DFT results

triclinic Na2Mg(SeO4)2·2H2O (P-1) by DFT-r2SCAN -> elastic constant (C45) 0.4 GPa, elastic constant (C46) -1.3 GPa, elastic constant (C56) 3.5 GPa
trigonal Rb2TcF6 (P-3m1) by DFT-r2SCAN -> mean Bader basin volume (Rb) 24.1 Å³, mean Bader basin volume (Tc) 10.4 Å³, mean Bader basin volume (F) 14.8 Å³
AgMgPt2O6 (Cmmm) by DFT-r2SCAN -> sizes of spin moments (with spin-orbit coupling, Ag) 0.38 μB
trigonal AgPtAuF6 (P-31c) by DFT-r2SCAN -> gap slope with pressure -7.1 meV/GPa, theoretical gap slope with log volume 0.20 eV, theoretical least direct gap slope with log volume 0.20 eV, hydrostatic bulk modulus 27.8 GPa
Mg(HSeO3)2 (P21/c) by DFT-r2SCAN -> field gradient Vzz (Mg) 0.93 ×10²¹ V/m², field gradient's asymmetry (Mg) 0.65, quadrupole coupling size (Mg) 4.48 MHz, highest NQR line (Mg) 1.26 MHz, field gradient Vzz (H) 2.52 ×10²¹ V/m², field gradient's asymmetry (H) 0.15
tetragonal Mg5Cu (P4/mmm) by DFT-r2SCAN -> volume 20 Å³ per atom
orthorhombic Ce2Rh3Si5 (Ibam) by DFT-r2SCAN -> states at the Fermi level 0.63 per eV per atom
trigonal TlZnScCl6 (P-31c) by r2SCAN+rVV10 -> energy above hull 32 meV/atom, cohesive energy 3.64 eV/atom, density 3.54 g/cm³, formation energy with spin-orbit coupling -1.824 eV/atom
Rb5SrNbP4 (Cc) by r2SCAN+rVV10 -> nearest neighbours (Nb–P) 2.41 Å, nearest neighbours (Sr–P) 3.09 Å, nearest neighbours (Rb–P) 3.30 Å
monoclinic KLi3Pa2Se6 (C2/m) by r2SCAN+rVV10 -> energy above hull 71 meV/atom, cohesive energy 4.47 eV/atom, density 5.34 g/cm³, formation energy with spin-orbit coupling -1.496 eV/atom
orthorhombic CaZnIn2 (Cmcm) by DFT-r2SCAN -> shear modulus 21.5 GPa, Young's modulus 56.3 GPa, Poisson ratio 0.31, density 5.89 g/cm³, hydrostatic bulk modulus 48.1 GPa, universal anisotropy index 1.9
cubic Au4Bi3Sb (Pm-3m) by r2SCAN+rVV10 -> plasma frequency 9.07 eV, rms Fermi velocity 12.9 ×10⁵ m/s, resistivity times mean free path 8.04 ×10⁻¹⁶ Ω m²
triclinic NaBeCl3 (P-1) by DFT-HSE06 -> theoretical band gap 7.1 eV
monoclinic BaMn2O(PO4)2 (C2) by r2SCAN+U -> quadrupole coupling size (Mn) 24.4 MHz, highest NQR line (Mn) 7.26 MHz, field gradient Vzz (P) -2.26 ×10²¹ V/m², field gradient's asymmetry (P) 0.73
rhombohedral YZrPSe (R3m) by DFT-r2SCAN -> interband ε2 (0.5 eV) 68, interband ε2 (0.75 eV) 44, interband ε2 (1 eV) 28, interband ε2 (1.25 eV) 21, interband ε2 (1.5 eV) 16, interband ε2 (2 eV) 9.3
Cs2PaF7 (C2/c) by DFT-HSE06 -> theoretical least direct gap 6.28 eV, theoretical band gap with spin-orbit coupling 6.01 eV, theoretical least direct gap with spin-orbit coupling 6.01 eV
monoclinic RbAu2Tl2 (C2/m) by DFT-r2SCAN -> reflectance (450 nm) 48 %, reflectance (550 nm) 47 %, reflectance (633 nm) 55 %, reflectance (650 nm) 55 %
CrMnIrSi (F-43m) by DFT-r2SCAN -> electrons per atom (filled shells, Cr 3d) 5.3, band centre from the Fermi level (filled shells, Cr 3d) -2.77 eV, electrons per atom (filled shells, Mn 3d) 5.6, band centre from the Fermi level (filled shells, Mn 3d) -3.53 eV, electrons per atom (filled shells, Ir 5d) 8.1, band centre from the Fermi level (filled shells, Ir 5d) -4.42 eV
orthorhombic KAgCdSe2 (Cmme) by r2SCAN+rVV10 -> hole mass (along b) 0.36 m_e, hole mass (along a) 1.4 m_e, hole mass (along c) 2.1 m_e
orthorhombic Sr5Ca (Pmmn) by DFT-r2SCAN -> nearest neighbours (Sr–Ca) 4.21 Å, nearest neighbours (Sr–Sr) 4.21 Å
tetragonal Fe3Co4Zn (P4/mmm) by DFT-r2SCAN -> absorption of a small sphere in water (400 to 700 nm) 12 μm²/μm³, absorption of a small sphere in water (700 to 1350 nm) 5.1 μm²/μm³
cubic K6MgH8 (Fm-3m) by DFT-r2SCAN -> energy of formation -0.3 eV per atom
rhombohedral Sc4MgHf2 (R-3m) by DFT-r2SCAN -> quadrupole coupling size (Hf) 1355 MHz, highest NQR line (Hf) 290 MHz
cubic SrYB12 (Fm-3m) by DFT-r2SCAN -> mean Bader charge (Sr) 1.50 e, mean Bader charge (Y) 1.97 e, mean Bader charge (B) -0.29 e